Simulation summary

BaCa2Au3 [Cmmm, No. 65] by r2SCAN => EFG tensor eigenvalue Vzz for Ba 8.14 ×10²¹ V/m², EFG asymmetry parameter η at the Ba site 0.03, abs(CQ) for Ba 46.5 MHz, maximum barium nuclear quadrupole resonance (NQR) frequency 23.2 MHz, EFG tensor eigenvalue Vzz for Ca -0.88 ×10²¹ V/m², EFG asymmetry parameter η at the Ca site 0.37
Mg2TiZn6 [P6/mmm] by r2SCAN => Bader volume averaged over Mg sites 6.1 Å^3, Bader volume averaged over Ti sites 12.2 Å^3, Bader volume averaged over Zn sites 19.7 Å^3